monoclinic ordered Hg0.5Zn0.5S0.5Se0.5 (010) (space group Pm, no. 6), 6.0 Å thick film by vdW-DF2 (remark: doubtful: it includes the strain energy of another functional's geometry) => γ_surf 0.26 J/m²